Computed values

Q: What does hybrid DFT (HSE06) give for a neutral As vacancy (site 1 of 3) in rhombohedral Ga6AlAs7 in R3, no. 146 (42-atom cell)?
A: The calculated energy of the lowest unoccupied state relative to the highest occupied state is 0.000 eV.